Simulation summary

| Formula | Space group | Theory | Drude plasma energy ħΩ_p [eV] | Root mean square (RMS) electron velocity on the Fermi surface [×10⁵ m/s] | Product of resistivity and mean free path [×10⁻¹⁶ Ω m²] | ωp,min [eV] | Plasma frequency along the direction where it is highest [eV] | Resistivity–mean free path product along the best axis [×10⁻¹⁶ Ω m²] |
|---|---|---|---|---|---|---|---|---|
| strontium gold nitride Sr12Au5N2 | No. 12 | r2SCAN meta-GGA | 1.79 | 3.28 | 53.3 | 1.45 | 2.24 | 34.7 |
| calcium nickel copper silicide CaNiCuSi2 | No. 119 | r2SCAN meta-GGA | 5.58 | 6.17 | 10.3 | 5.40 | 5.92 | 9.99 |
| Sc-Rh-Al compound Sc6Rh5Al | No. 71 | r2SCAN meta-GGA | 3.06 | 3.94 | 22.1 | 2.96 | 3.14 | 21.0 |
| Mg-Bi compound MgBi2 | No. 63 | r2SCAN+rVV10 | 7.19 | 10.7 | 11.3 | 5.14 | 8.37 | 8.97 |
| Sr-Rh-Pd-Sn compound Sr2Rh4PdSn3 | No. 115 | r2SCAN meta-GGA | 2.42 | 3.53 | 33.9 | 1.53 | 2.77 | 27.1 |
| sodium cerium nitride NaCe4N5 | No. 12 | r2SCAN meta-GGA | 1.07 | 0.87 | 44.5 | 0.43 | 1.32 | 29.2 |
| V2InC | P63/mmc | r2SCAN meta-GGA | 3.63 | 3.37 | 13.4 | 2.96 | 3.92 | 11.9 |
| ordered Ca3Mg1.5Zn0.5 | No. 11 | r2SCAN meta-GGA | 2.73 | 3.40 | 24.8 | 2.54 | 3.01 | 21.3 |
| rubidium tantalum selenide RbTa2Se4 | No. 12 | r2SCAN+rVV10 | 1.07 | 2.05 | 104 | 0.51 | 1.63 | 54.8 |
| scandium niobium carbide ScNbC | No. 59 | r2SCAN meta-GGA | 3.18 | 4.56 | 23.6 | 1.65 | 4.28 | 12.5 |
| La3Pt4Sn4 | Immm | r2SCAN meta-GGA | 3.46 | 4.47 | 19.3 | 2.59 | 4.02 | 13.4 |
| Ba5Zn4Ga | P4/mmm | r2SCAN meta-GGA | 4.04 | 5.74 | 17.9 | 3.46 | 4.29 | 15.3 |